- an O vacancy with added N near the interface of amorphous Al2O3 on monolayer MoS2, 1.5 Å into the amorphous Al2O3 from interface 1: HISS (remark: one site in one model; includes a wider rearrangement of the stack; the defect moves or rebonds away from this site; its depth differs with its charge; the same calculation in HSE06 missed its lab check) E(+2/+1) − Ev, 1L-MoS2 0.42 eV
- O_i near the a-HfO2/1L-MoS2 interface, 0.1 Å into the monolayer MoS2 from interface 1, bonded to 1 S at charge 0, bonded to 1 H + 1 Hf at charge -2: TASK (remark: one site in one model; the defect moves or rebonds away from this site; the same calculation in HSE06 missed its lab check) E(0/-2) − Ev, 1L-MoS2 1.51 eV
- O vacancy near the interface of an amorphous SiO2 layer on a MoS2 monolayer, interface 2, depth 5.5 Å into a-SiO2, 2 silicon neighbors: HISS (remark: one site in one model; one charge is only metastable; not converged with the cell's size; the same calculation in HSE06 missed its lab check) E(+2/0) − Ev, 1L-MoS2 -0.77 eV